Computed values

TlPbI₂Br in Pmmm, No. 47, under 1.5 GPa by r²SCAN -> maximum first-shell bond length around bromine 2.823 angstrom, relative change in volume ΔV/V0 -7.195 %